Calculated properties

* Ba2CuTeO6 (space group I4/mmm): HSE06 maximum spin magnetic moment on a single atom 0.789 μ_B
* rhombohedral CaMnF6 (space group R-3), under biaxial strain of +0.5% in the (0001) plane: r2SCAN+rVV10 (remark: doubtful: it relaxed to a cell whose proportions differ from the given one's by over 8%) maximum spin magnetic moment on a single atom 2.568 μ_B, E(ε) − E(0) 0.095 meV per atom, mean biaxial stress (tension positive) 0.295 GPa
* hexagonal VCuNi (space group P-6m2), with the lattice vectors of VPtNi: optB86b-vdW (remark: doubtful) maximum spin magnetic moment on a single atom 0.000 μ_B
* rhombohedral Ba2OsBiO6 (space group R-3), -1.5% axial strain in the [1-100] direction: B3LYP (remark: not the ground state) maximum spin magnetic moment on a single atom 1.685 μ_B
* VZrS3Se (space group Cm): HSE06+D3(BJ) maximum spin magnetic moment on a single atom 1.103 μ_B
* orthorhombic TbSBr (space group Pmmn): r2SCAN+D3(BJ) (remark: not the ground state) maximum spin magnetic moment on a single atom 5.806 μ_B
* Cd2MnS3 (space group P63mc), +1% biaxial strain in the (11-20) plane: PBEsol (remark: not the ground state) maximum spin magnetic moment on a single atom 4.255 μ_B, E(ε) − E(0) 1.171 meV per atom, mean biaxial stress (tension positive) 0.809 GPa
* monoclinic CuNiO2 (space group C2/m), under biaxial strain of -1% in the (001) plane: r2SCAN+rVV10 (remark: doubtful) maximum spin magnetic moment on a single atom 1.542 μ_B, E(ε) − E(0) 1.780 meV per atom, mean biaxial stress (tension positive) -3.041 GPa
* TaV2MoO6 (space group R3), at 5 GPa: HSE06 (remark: doubtful) maximum spin magnetic moment on a single atom 2.489 μ_B
* tetragonal KCoO2 (space group P4/nmm), under biaxial strain of +2% in the (001) plane: B3LYP (remark: not the ground state) maximum spin magnetic moment on a single atom 2.863 μ_B, E(ε) − E(0) 6.349 meV per atom, mean biaxial stress (tension positive) 3.342 GPa
* α-BiFeO3: SCAN+rVV10 maximum spin magnetic moment on a single atom 3.957 μ_B [observed: ordered moment = 3.75 μB (R3c, for Fe)]
* tetragonal Ba2CrVSO5 (space group I4mm): LAK (remark: not the ground state) maximum spin magnetic moment on a single atom 2.817 μ_B
* tetragonal BaMnSn (space group P4/nmm): rVV10 maximum spin magnetic moment on a single atom 3.911 μ_B
* Ti2Cu3Ga (space group R-3m): r2SCAN (remark: doubtful) maximum spin magnetic moment on a single atom 1.206 μ_B
* NaLi2MoF6 (space group R-3), -3% uniaxial strain along [0001]: r2SCAN maximum spin magnetic moment on a single atom 1.985 μ_B, E(ε) − E(0) 2.513 meV per atom, applied uniaxial stress (σ > 0 for tension) -2.115 GPa
* trigonal Li3GdAs2 (space group P-3m1): WC maximum spin magnetic moment on a single atom 7.116 μ_B